First-principles data

Crystal & Functional & Remark & Thermochemical threshold at 0 K [eV] \\
\hline
electron-attachment-induced cleavage of vapor-phase TaI$_2$ into neutral TaI and the atomic iodine anion & ωB97M-V//ωB97X-D3(BJ) & not checked against measurements; a ground state's spin is unsure & 0.93 \\
gas-phase dissociative electron attachment e⁻ + SeH(OiPr) → Se(OiPr)⁻ + H & B2GP-PLYP-D3(BJ)//ωB97X-D3(BJ) & not checked against measurements & 1.06 \\
gas-phase dissociative ionization e⁻ + GaMeF2 → GaF2 + CH3⁺ + 2 e⁻ & PBE0-D3(BJ)//ωB97X-D3(BJ) & not checked against measurements & 13.22 \\
electron-attachment-induced cleavage of vapor-phase CaBr$_2$ into neutral CaBr and the atomic bromine anion & CCSD(T)//ωB97X-D3(BJ) & not checked against measurements & 1.12 \\